We ran r²SCAN+rVV10 on CaSc$_{5}$Bi$_{6}$ (C2/m) and found that its interband ε2 (0.5 eV) is 4.0, its interband ε2 (0.75 eV) is 14, its interband ε2 (1 eV) is 19, its interband ε2 (1.25 eV) is 17, its interband ε2 (1.5 eV) is 15 and its interband ε2 (2 eV) is 15.